DFT results

DFT (r2SCAN) gives V_O+Cl near the a-Al<sub>2</sub>O<sub>3</sub>/ZnO(11-20) interface (depth in a-Al<sub>2</sub>O<sub>3</sub> = 0.5 Å, relative to interface 1) (remark: one site in one model; shallow levels aren't counted) a stable charge from the valence band maximum to the conduction band minimum of ZnO of 1 e.